Simulation summary

second intermediate in the aqueous oxidation of the Cd-S bond of Cd(OH)(H2O)2-SH (a cluster model of CdS) by Br2, 3 further explicit waters, etchant at 1 mol/L, multistep oxidation; at this point: with the bond whole and no new group other than water on the metal after the oxidant has split by B3LYP-D4/C-PCM → distance between the central Cd and the leaving S 2.559 angstrom